Simulation summary

adsorbed Mo monomer on compressively strained Cu(110) (3%, biaxial); r2SCAN+rVV10 (remark: the adatom is metastable, as it's lower once it enters or rearranges the surface; the adatom is partly embedded, or the surface buckles under it); shortest adatom–Cu bond length at the global-minimum site 2.53 angstrom; height h at the preferred adsorption site, above the top atom of the clean surface 0.86 angstrom; Bader charge in the ground-state adsorption site 0.45 e; abs(m<sub>s</sub>) of the adatom from Hirshfeld partitioning, lowest-energy adsorption site 3.00 μ_B